PbZnSeTe (space group P3m1, #156); r²SCAN; density 6.075 g/cm³; average nearest-neighbour interatomic distance 2.688 Å; a-axis length 4.141 Å; unit-cell edge length c 8.819 Å; mean bond length between the Zn site and its 4 nearest neighbours 2.557 Å
Sr6SiGeO2 (space group P4/mmm); GGA-PBEsol; density 4.395 g/cm³; average nearest-neighbour interatomic distance 2.702 Å; a-axis length 4.992 Å; unit-cell edge length c 9.983 Å; mean bond length between the Sr site and its 2 nearest neighbours 2.496 Å